Simulation summary

Calculations on a neutral Te vacancy (next to 2 Pb and 4 Sn) in Pb4Sn3Te7 in P-1 (28-atom cell) with GGA-PBEsol yield an average outward displacement of the defect's nearest neighbors of -0.130 Å and a maximum host-atom displacement Δr_max of 0.349 Å.

Calculations on a neutral vacant cobalt site (Va_Co) (next to 12 Co) in TiCo7 in Fm-3m (32-atom simulation cell) with r²SCAN (remark: doubtful) yield an average outward displacement of the defect's nearest neighbors of -0.021 Å and a maximum host-atom displacement Δr_max of 0.021 Å.

With r²SCAN, we obtain for a neutral Y vacancy in YPd6Al in P4/mmm (32-atom cell) an average outward displacement of the defect's nearest neighbors of -0.054 Å and a maximum host-atom displacement Δr_max of 0.113 Å.

Calculations on a neutral vacant oxygen site (Va_O) in Li3SrNb4O12 in Im-3 (40-atom simulation cell) with r²SCAN yield an average outward displacement of the defect's nearest neighbors of 0.096 Å and a maximum host-atom displacement Δr_max of 0.197 Å.

With HSE, we obtain for a neutral vacant oxygen site (Va_O) (site 2 of 7) in sodium pyrosulfate in P-1 (44-atom simulation cell) an average outward displacement of the defect's nearest neighbors of -0.127 Å and a maximum host-atom displacement Δr_max of 0.407 Å.

With HSE, we obtain for a neutral F vacancy (site 1 of 3) in KTeOF3 in P21 (24-atom cell) an average outward displacement of the defect's nearest neighbors of -0.097 Å and a maximum host-atom displacement Δr_max of 0.450 Å.

Calculations on a neutral vacant aluminum site (Va_Al) in MgZr2Al in P4/mmm (36-atom simulation cell) with r²SCAN yield an average outward displacement of the defect's nearest neighbors of -0.035 Å and a maximum host-atom displacement Δr_max of 0.114 Å.

Calculations on a neutral vacant titanium site (Va_Ti) (site 1 of 2) in Ti4C2AsSe in P-6m2 (32-atom simulation cell) with r²SCAN yield an average outward displacement of the defect's nearest neighbors of 0.111 Å and a maximum host-atom displacement Δr_max of 0.112 Å.